Simulation summary

DFT (r2SCAN) gives hexagonal AlGa2Mn3Y3 (P-62m, #189) (remark: the magnetic order is undecided) a max. atomic moment of 4.09 Bohr magnetons, a magnetisation μ0M of 0.29 T, an absolute value of the spin polarization at EF of 31 % and an energy of the lowest non-ferromagnetic order relative to the ferromagnetic state of -165 meV per magnetic atom. Measurements on F3NaNi (orthorhombic, Pnma) find an ordered moment of 2 μB (for Ni, 4.2 K). Measurements on F3NaNi (phase not stated) find a saturation moment per atom of 0.0118 μB (in a saturating field, 77 K, weak ferromagnetic moment of canted antiferromagnet). DFT (r2SCAN) gives orthorhombic F3NaNi (Cmcm, #63) a max. atomic moment of 1.71 Bohr magnetons, a magnetisation μ0M of 0.00 T and an energy of the lowest non-ferromagnetic order relative to the ferromagnetic state of -12 meV per magnetic atom.